Simulation summary

3C-SiC (space group F-43m), Mn on Si's site, in the growth that favours it most
functional: r2SCAN with HSE06 band edges
formation energy with Fermi level at valence band top (charge 0): 2.52 eV
formation energy with Fermi level at valence band top (charge -1): 4.53 eV
formation energy with Fermi level at valence band top (charge -2): 7.02 eV

V2Nb2SrO11 (space group Cm)
functional: r2SCAN
volume: 14.8 Å³/atom

AuPd3Ba2Sb4 (space group P-4m2), (100) surface plane, BaPd2Sb2 termination above BaPdAuSb2
functional: r2SCAN+rVV10
work function: 3.86 eV

Zn3TeSe2 (space group Cc), vacant selenium site, Wyckoff position 4a (0.39, 0.42, 0.13)
functional: DD-RSH-CAM
remark: further charges may be stable
transition level above valence band (+2/0): 1.25 eV
transition level below conduction band (+2/0): 1.56 eV

WC-type MoN (space group P-6m2), neutral vacant nitrogen site, N-rich
functional: r2SCAN
unrelaxed formation energy: 0.33 eV
change of net moment: 0.0 μB

ZrZnBi2O6 (space group R3), nitrogen substitutional on oxygen, 9b lattice site, (x, y, z) = (0.1, 0.73, 0.28), growth limit where this defect forms most easily
functional: r2SCAN with HSE06 band edges
formation energy with Fermi level in mid gap: 2.77 eV

NiZr4P (space group P4/mcc), (100) surface plane, half a plane of P termination above Zr
functional: r2SCAN
outer atoms move out from slab middle (P): -0.32 Å

Co2GdBaO5 (space group P4/mmm), (101) surface plane, half a plane of Ba termination above O
functional: r2SCAN
surface energy: 0.88 J/m2

SnBeAg2Se4 (space group I-4), chromium substitutional on tin
functional: r2SCAN+rVV10 with HSE06 band edges
transition level above valence band (0/-1): 1.05 eV
transition level below conduction band (0/-1): 0.38 eV

AgInTe2 (space group I-42d), (101) surface, ending in Te over In, Te and In, from the bulk band edges
functional: HSE06
ionization energy: 5.46 eV

BiCa2F (space group P21/c), oxygen substitutional on bismuth, growth conditions giving the lowest defect formation energy
functional: r2SCAN+rVV10 with HSE06 band edges
formation energy with Fermi level at valence band top (charge +1): 1.59 eV
formation energy with Fermi level at valence band top (charge 0): 2.59 eV
formation energy with Fermi level at valence band top (charge -1): 3.72 eV
formation energy with Fermi level at valence band top (charge -2): 5.47 eV
formation energy with Fermi level at valence band top (charge -3): 7.67 eV

AlCuGeS4 (space group I-4), silicon substitutional on aluminum
functional: HSE06
remark: further charges may be stable
transition level above valence band (+1/-1): 2.30 eV
transition level below conduction band (+1/-1): 0.67 eV
transition level above valence band (-1/-2): 2.89 eV
transition level below conduction band (-1/-2): 0.09 eV
transition level above valence band (-2/-3): 2.89 eV
transition level below conduction band (-2/-3): 0.08 eV

V3O5 (space group P-1)
functional: r2SCAN+U
nearest neighbours (V–O): 1.74 Å

SrMo0.25Ge0.75O3 (space group Pm-3m), chemically disordered alloy
functional: r2SCAN+U
mean nearest neighbour distances (Mo–O): 2.01 Å
mean nearest neighbour distances (Ge–O): 1.91 Å

ZrGa2Ba3O8 (space group P-3m1), (01-12) surface plane, O (out of BaO2) termination above BaO and Ga
functional: r2SCAN
outer atoms move out from slab middle (O): -0.78 Å

AlCr3 (space group Pm-3n), (111) surface plane, half a plane of Cr termination above Al
functional: r2SCAN
surface energy: 1.96 J/m2

Nb2V3Cr (space group R-3m), (01-12) surface, ending in Nb over 2 V
functional: r2SCAN
work function: 3.81 eV

α-Al2O3, pair made of a lanthanum substitutional on aluminum and a vacant aluminum site
functional: HSE06
remark: La_Al–v_Al(0) can rearrange into a lower defect; the host may rearrange around La_Al–v_Al(0); La_Al–v_Al can rearrange into a lower defect
transition level above valence band (0/-1): 2.06 eV
transition level below conduction band (0/-1): 6.05 eV

Cu2La2GeSi (space group P-6m2), (10-10) surface plane, half a plane of La termination above CuGe
functional: r2SCAN
work function: 1.93 eV

ZnMg5O6 (space group C2/m), aluminum substitutional on magnesium, Wyckoff position 2a (0, 0, 0)
functional: DD-RSH-CAM
transition level above valence band (+1/0): 7.40 eV
transition level below conduction band (+1/0): 0.04 eV

SrNb2O6 (space group P21/c), interstitial H
functional: DD-RSH-CAM
remark: further charges may be stable
transition level above valence band (+1/0): 4.83 eV
transition level below conduction band (+1/0): 0.79 eV

LaYAs2O8 (space group I-4), (101) surface plane, Y termination above O, from the bulk band edges
functional: HSE06
ionization energy: 7.47 eV

LaMn4O10B3 (space group Cm), (010) surface plane, O termination above B
functional: r2SCAN+U
filled surface states above valence top: 0.46 eV
empty surface states below conduction bottom: 0.46 eV
tensile surface stress averaged over directions: -1.5 N/m

Cd3HgSe4 (space group P-43m), vacant mercury site
functional: r2SCAN+rVV10 with HSE06 band edges
transition level above valence band (+2/-1): 0.25 eV
transition level below conduction band (+2/-1): 0.82 eV
transition level above valence band (-1/-2): 0.56 eV
transition level below conduction band (-1/-2): 0.50 eV